Calculated properties

Formula	Symmetry	Case	Functional	Remark	Result
PaCl4	I41/amd	-	DFT-r2SCAN	without LO-TO splitting	highest optical phonon frequency at Γ 318 1/cm
ordered In0.25Ga0.75Se	P3m1, No. 156	+1.5% strain along [11-20], no Poisson relaxation	PBE+D3(BJ)	-	mean NN distance 2.520 Å; shortest Se–neighbor distance in the first coordination shell 2.500 Å; d_max from Se to its first coordination shell 2.623 Å
SnZn3O4	P3m1	-	DFT-PBE	-	theoretical density 5.651 g/cm³; mean NN distance 2.039 Å; lattice constant a 3.336 Å; c 11.55 Å; average distance from the Sn site to its 4 nearest neighbors 2.352 Å
AlSc2BiO6	R3, No. 146	-	DFT-r2SCAN	-	calculated band-gap energy 2.92 eV
HfSSe	P-3m1, No. 164	-	PBE+D3(BJ)	-	G_VRH 27.27 GPa; polycrystalline Young's modulus (Hill) 65.96 GPa; second-order elastic constant C11 129.1 GPa; second-order elastic constant C12 23.63 GPa; second-order elastic constant C13 9.12 GPa
CoCa2As2O8	C2/m, No. 12	-	PBE+U	-	volume per atom 14.6 A^3/atom
TiTaN2	Amm2, No. 38	-	DFT-PBEsol	-	net magnetic moment μ 0.01 Bohr magnetons per atom
defect chalcopyrite Al2HgTe4	-	-	DFT-PBE	-	calculated band-gap energy 1.10 eV
MgZnSi2As4	I-4	-	PW91	-	calculated band-gap energy 1.13 eV
AlCuF4	Cmmm, No. 65	at p = 1 GPa	DFT-PBEsol	-	volume per atom 11.8 A^3/atom
AuAgLi2	Fm-3m, No. 225	-	PET-OMat-S (machine-learned potential)	-	volume per atom 15.6 A^3/atom
SnMoO4	Cmmm, No. 65	-	DFT-PBE	-	volume per atom 12.2 A^3/atom